{"formula": "hydroxylated monoclinic ZrO2(-111) with 4.5 bridging OH nm⁻²", "case": "reaction C6H11O* + H2 → C6H12O + H* at a full inhibitor layer of 3-hexyne (bound by hexyne + H* → C6H11*; 3.0 per nm²), 1.33 nm² cell", "xc": "r²SCAN+rVV10", "product-state length of the newly formed H–Zr bond [angstrom]": 2.00}